Computed values

PET-OMat-S (machine-learned potential) gives AuGaSeTe in I2_12_12_1 a V/N of 28.4 Å³/atom.
r2SCAN predicts that HfZn in Pm-3m has a V/N of 17.6 Å³/atom.
HISS predicts that AlB4PSb4 in R3m has a V/N of 18.2 Å³/atom.
r²SCAN+D3(BJ) gives HfSeTe in P6_3mc a V/N of 28.6 Å³/atom.